Simulation summary

| Compound | Space group | Theory | Result |
|---|---|---|---|
| α-TbB3O6 | - | r2SCAN shifted to the HSE06 gap | refractive index n for 589 nm light polarised at 16° to the c axis 1.71; n(589 nm) at 52° from the a axis 1.76; b-axis refractive index at 589 nm 1.78 |
| Ba1 Rh2 Sb2 | P4/nmm, no. 129 | DFT (r2SCAN) | CIE L* 73; CIELAB a* -2; CIELAB b* 11; metric chroma C*ab 12 |
| Ni3 Rh3 Ti2 | Pmmm, no. 47 | DFT (r2SCAN) | average interband dielectric loss factor ε″ over the 800–2500 nm band 33 |
| B1 Bi1 Y3 | Cmmm, no. 65 | r2SCAN+rVV10 | boron electric field gradient (Vzz) -0.15 ×10²¹ V/m²; η of the EFG at B 0.05; magnitude of CQ(B) 0.149 MHz; highest zero-field quadrupole resonance frequency of the B nuclei 0.075 MHz; bismuth electric field gradient (Vzz) 6.51 ×10²¹ V/m²; η of the EFG at Bi 0.20 |